Calculated properties

- monoclinic CrTi₂HfC₄ in Cm: GGA-PBEsol volume per atom 10.0 Å^3/atom
- La2Co2NiPt in Pmna, 2 + 2 superlattice: PET-OMat-S (machine-learned potential) Hill-averaged shear modulus GH 27.29 GPa, polycrystalline Young's modulus (Hill) 74.28 GPa, ν_VRH 0.361, longitudinal acoustic velocity (polycrystalline average) 3.758 km/s, S-wave velocity of the polycrystalline material 1.754 km/s, elastic Debye temperature θD 215.7 K
- hexagonal Rh₆FeIr in P6̄m2, periodic 1/1 multilayer: r²SCAN D(E) averaged from about 0.4 eV below to about 0.4 eV above EF 1.071 states/eV per atom, spin polarization near the Fermi level 16.10 %, highest spin moment of any atom 3.436 μ_B
- monoclinic HfTiWAl₂Ga in P2/m, periodic 2/2 multilayer: rSCAN D(E) averaged from about 0.4 eV below to about 0.4 eV above EF 0.596 states/eV per atom